Q: What does PBEsol ΔSCF on r²SCAN+rVV10 geometries give for a surface Ta atom (bonded to 10 Ta, and to O and C of the adsorbate; 0.1 Å above the adsorbate-free surface's top heavy atom; one of 5 alike) beside the adsorbed product of the step W(CO)5* → W(CO)4* + CO* (earlier: W(CO)6 dissociates at its bond to CO) on bare Ta(110) (coverage 0.81 per nm²) (remark: its lab check passed, but had no case like this; the product may have lower forms)?
A: The Ta 4f7/2 BE (vs. E_F, one-point calibration to experiment) is 22.24 eV and the Ta 4f7/2 chemical shift referenced to the substrate's own Ta 4f7/2 line is 0.67 eV.

Task: estimate the RPBE ΔSCF on r²SCAN+rVV10 geometries result for a surface Ta atom (bonded to 5 N, and to Cl of the adsorbate; 0.5 Å below the adsorbate-free surface's top heavy atom) beside reacted SiH3Cl (split into SiH2 (on N and Ta), H (on Ta) and Cl (on Ta)) on clean cubic TaN(100) in a distorted geometry (at a coverage of 0.65/nm²) (remark: its lab check passed, but had no case like this; the thin slab distorts; the surface is metastable, as it has a lower form; the slab is probably too thin, so it may be 0.4 eV off; its calibration, in a metal, may not carry over; other products may be lower).
Answer: Ta 4f7/2 BE (vs. E_F, one-point calibration to experiment) 23.86 eV

Q: What does PBEsol ΔSCF on r²SCAN+rVV10 geometries give for a Ta atom (bonded to 5 N, and to N of the surface) of intact adsorbed Ta(NMe2)5 on beta-Si3N4 (0001) (clean surface) (at a coverage of 0.67/nm²) (remark: its lab check passed, but had no case like this; the surface is metastable, as it has a lower form; its calibration, in a metal, may not carry over; at best metastable, as a reacted form is lower; less sure, as electrons probably drifted into a level that the hole pulls down; less sure for a transition metal in a compound)?
A: The Ta 4f7/2 binding energy (referenced to the vacuum level of the adsorbate-free surface, calibrated to one measured line) is 30.90 eV.